Computed values

We ran PET-OMat-S (machine-learned potential) on tetragonal Ag1 Cd1 Cu1 Si1 Te4 (space group I-4) and found that its bulk elastic modulus is 42 GPa.
We ran r²SCAN on tetragonal Cl5 Hf2 O1 (space group I4/mmm) (+2% biaxial strain in (001), no Poisson relaxation) and found that its average nearest-neighbor distance ⟨d_NN⟩ is 2.312 Å, its minimum distance from O to its nearest neighbors is 1.934 Å and its maximum first-shell O–neighbour separation r_max is 1.934 Å.
When orthorhombic calcium zirconate (external pressure of 4 GPa) is calculated with HSE06, the calculated E_g (direct) is 5.740 eV.
We ran rVV10 on GeH3BCl5NSi (space group P21/m) and found that its orientationally averaged effective hole mass (harmonic average) is 2.370 mₑ.
We ran vdW-DF3-opt2 on triclinic Cs1 Hg1 (space group P-1) and found that its formation enthalpy is -0.27 eV/atom.
When YGe2TaO8 (space group I-4m2) (+4.5% uniaxial strain along [001]) is calculated with PBEsol, the mean strain normal to the load axis is -1.363 %.
When rhombohedral Ni1 Pd2 Si4 (space group R-3m) is calculated with r2SCAN+rVV10, the calculated electronic band gap is 0.00 eV.
We ran PET-MAD-S 1.6 (machine-learned potential) on orthorhombic Ge1 Pd1 S1 (space group Pca21) (+0.75% biaxial strain parallel to (010)) and found that its V/N is 17.5 Å3/atom.
When unstrained BiNbO4 (phase not stated) is measured, the band gap is 2.6 eV. We ran LAK on BiNbO4 (space group Cmc21) (+1% uniaxial strain along [100]) and found that its calculated electronic band gap is 2.91 eV.
We ran r²SCAN on monoclinic Hg5 Mg2 S5 Se2 (space group Cm) and found that its orientationally averaged effective hole mass (harmonic average) is 0.183 mₑ and its median photon energy of the optical transitions is 3.675 eV.
When rhombohedral Al2 In1 N7 Sc4 (space group R-3m) is calculated with PBEsol, the orientationally averaged effective hole mass (harmonic average) is 0.606 mₑ.
We ran r²SCAN on tetragonal Al1 Au3 Mn2 (space group P4mm) and found that its net magnetic moment μ is 1.45 μ_B/atom.
We ran r²SCAN on monoclinic Hf1 Ta2 W8 (space group C2/m) and found that its Debye temperature from elastic constants is 314.7 K.
When PbHg3Te4 (space group Amm2) (Amm2 order) is calculated with PBEsol, the a is 4.665 Å, the b-axis lattice constant is 9.618 Å, the c-axis lattice parameter is 13.36 Å, the mass density is 7.313 g/cc and the average nearest-neighbor distance ⟨d_NN⟩ is 2.866 Å.
In the lab, unstrained K2GeF6 (P-3m1) shows a refractive index of 1.383 (at 589 nm, middle principal value). We ran PBEsol on trigonal potassium hexafluorogermanate (+1.2% biaxial strain parallel to (0001)) and found that its softest optical mode frequency at q = 0 (negative if unstable) is 63.97 1/cm, its average high-frequency dielectric constant is 2.088, its directionally averaged long-wavelength refractive index is 1.445 and its double refraction (n_e − n_o) is -0.015.
In experiments on CaSb2O6 (layered structure, P-31m), the band gap is 3.6 eV. We ran LDA on tetragonal CaSb2O6 (calcium metaantimonate) (space group P4/mmm) and found that its calculated electronic band gap is 0.00 eV.
When tetragonal Al4 Ru5 W1 (space group P4/mmm) is calculated with HSEsol, the V/N is 13.3 Å3/atom.
When tetragonal N1 Ni1 Zn1 (space group P4/mmm) (lattice parameters set to MgNiN values) is calculated with r²SCAN, the average electron speed at the Fermi level is 3.850 10⁵ m/s, the DOS spin polarization near E_F is -44.85 % and the largest atomic spin magnetic moment is 0.633 μB.
When Sc8Fe3RuPd4 (space group I4/mmm) (at 9 GPa) is calculated with TM, the DOS near E_F (about ±0.4 eV) is 0.349 states/eV per atom.
We ran r²SCAN on orthorhombic Mg1 Sc3 Se1 (space group Cmmm) and found that its calculated electronic band gap is 0.00 eV.
We ran HSE06 on ScPt5Sb (space group P4/mmm) and found that its V/N is 17.2 Å3/atom.
When Ni2Cu2Zn (space group R-3m) is calculated with PET-OMat-S (machine-learned potential), the V/N is 11.7 Å3/atom.
When rhombohedral Cu1 F6 Tc1 (space group R-3) is calculated with PBEsol, the formation enthalpy is -1.81 eV/atom.
We ran r²SCAN on trigonal Ga2 Lu1 O6 Sc1 (space group P-3) and found that its average electron effective mass is 0.39 mₑ.